DFT results

MoS$_{2}$, 2D sheet, two layers, turned 180°, S over S
functional: LDA (VWN)+SOC
calculated direct band gap: 1.712 eV

CuRh (space group R$\bar{3}$m), 1 + 1 superlattice
functional: WC
remark: doubtful
electronic density of states near the Fermi level (within about 0.4 eV): 1.133 states/eV per atom